Ag8Cu in C2/m, +4.5% biaxial strain in the (100) plane
functional: GFN1-xTB (tight binding)
elastic strain energy: 24.67 meV/atom
mean in-plane normal stress in the tension-positive convention: 3.916 GPa

LaSeH in P-6m2
functional: PBEsol
transverse sound velocity v_t of the polycrystalline aggregate: 2.871 km s⁻¹
Θ_D (elastic): 354.1 K

C10H8Br2F2N2Pd in P-1, at 1 GPa
functional: HSE06
computed E_g (direct): 3.615 eV

La-Fe compound La₂Fe₁₇ in #166, (0001) biaxial strain, ε = +1%
functional: PBEsol
computed bandgap energy: 0.00 eV

Co₂BC in #187
functional: PBEsol
density of electronic states g(E) within roughly 0.4 eV on either side of the Fermi level: 0.533 states/eV per atom

NiGe in C2/m
functional: r2SCAN
ρ_calc: 8.052 g/cm^3
average nearest-neighbor distance: 2.333 Å
cell parameter a: 8.070 Å
unit-cell edge length b: 3.126 Å
cell length c: 5.833 Å
angle between the a and c axes of the conventional cell: 132.6 deg

Sc-Pd-In compound Sc₄Pd₅In in #123
functional: r2SCAN-L
density of electronic states g(E) within roughly 0.2 eV on either side of the Fermi level: 0.632 states/eV per atom

Ga5Al3PSb7 in Pmm2
functional: PBEsol
cell volume per atom: 27.6 A^3/atom

rubidium silver mercury selenide RbAgHgSe₂ in #119, in the unit cell of RbAgHgTe₂
functional: SCAN0
computed bandgap energy: 1.49 eV

HfNbS2Te2 in P3m1
functional: r2SCAN+rVV10
cell volume per atom: 24.7 A^3/atom

Zr₆O₃N in #146
functional: r2SCAN
density of electronic states g(E) within roughly 0.4 eV on either side of the Fermi level: 0.377 states/eV per atom

Ta6FeAlGa in P-6
functional: PBEsol+DMFT
max. long-lived d moment (PM state): 0.106 Bohr magnetons
largest instantaneous d-electron local moment: 1.726 Bohr magnetons
ratio of the quasiparticle effective mass to the band mass: 1.048

Al₄BSb₅ in #119
functional: r2SCAN
E_f: -0.03 eV per atom

strontium magnesium oxide Sr₄MgO₅ in #87
functional: rigid-ion Morse (force field)
bulk modulus B_0: 82 GPa

Y2SnTe4 in Cm, at 1 GPa
functional: r2SCAN
cell volume per atom: 34.3 A^3/atom

Hf2OsIn in P4/mmm, on the lattice of Hf2FeIn
functional: PBEsol
remark: doubtful
mean Fermi speed: 3.017 10⁵ m/s

barium hafnium bismuth oxide BaHfBi₂O₈ in #12
functional: mBEEF
computed E_g (direct): 0.964 eV

InGa₂TeSe₂, nanosheet, uniaxial strain ε_yy = +3%, y in-plane and ⊥ shortest lattice vector
functional: WC
remark: doubtful
ionisation energy: 5.17 eV

Ag-Ru compound Ag₄Ru₅ in #139
functional: r2SCAN
cell volume per atom: 15.2 A^3/atom

PICl₆ in #113
functional: r2SCAN+D3(BJ)
E_f: -0.74 eV per atom

Ag-Au-Zn compound Ag₄Au₅Zn in #10, +1% [100] uniaxial strain
functional: HSE03+SOC
computed bandgap energy: 0.00 eV

B6NP5 in Pmm2, -1.5% biaxial strain in the (001) plane
functional: GFN1-xTB (tight binding)
remark: doubtful
electron effective mass: 0.61 m_0

barium iron platinum phosphide BaFePtP₂ in #22, -1.5% [110] uniaxial strain
functional: r2SCAN
density of electronic states g(E) within roughly 0.4 eV on either side of the Fermi level: 0.569 states/eV per atom
highest spin moment of any atom: 2.386 Bohr magnetons

K₂PbF₂I₄ in #139
functional: PBEsol
E_f: -1.38 eV per atom

Ti-Ru-Ni-Ga compound Ti₂RuNi₂Ga₅ in #123
functional: PBEsol
min. optical phonon freq. at Γ (imag. as negative): 70.00 1/cm

α-cristobalite SiO2 in P41212
functional: vdW-DF-cx
directionally averaged hole effective mass (harmonic mean): 1.797 m_0

WCo2Pt in I-4m2, spins alternating (100) planes
functional: PBEsol
cell volume per atom: 12.5 A^3/atom

Pb2SnSi3C6 in P1
functional: SOGGA
E_f: 0.81 eV per atom

CuWO₃F₂ in #11, at 4 GPa
functional: PET-OMat-S (machine-learned potential)
cell volume per atom: 12.8 A^3/atom

IrAlF6 in R-3
functional: PBEsol
G_VRH: 40.22 GPa
VRH-averaged elastic modulus E: 93.59 GPa
elastic modulus C11: 91.23 GPa
elastic modulus C12: -5.13 GPa
elastic modulus C13: 41.69 GPa

cadmium zinc telluride Cd₂Zn₃Te₅ in #119
functional: PBEsol
bulk modulus B_0: 47 GPa

Cr-Pt compound CrPt₄ in #87
functional: r2SCAN
remark: not the ground state; doubtful: it includes the strain energy of another functional's geometry
E_f: -0.17 eV per atom